Simulation summary

With rev-vdW-DF2, we obtain for SiCl2SiCl3(ads) → SiCl3(ads) + SiCl2(ads) on C54-phase TiSi2(111) with Si termination (remark: this method missed its lab check) an activation barrier from the adsorbed reactant of 0.52 eV. Calculations on the aqueous cleavage of the B-N bond of B(OH)2-NHBH2 (a cluster model of boron nitride) by HF with H3O⁺ (microsolvated by 3 additional H2O, c(preassociated etchant) = 1 mol/L, associative path) with LC-ωPBE-D3(BJ)/SMD//B3LYP-D4 (remark: this method missed its lab check) yield a Gibbs energy of the fourth transition state relative to the separated reactants (B-N breaks and H transfer, 25 °C) of 40.0 kJ/mol and a Gibbs energy of the product complex relative to the separated reactants (25 °C) of 0.7 kJ/mol.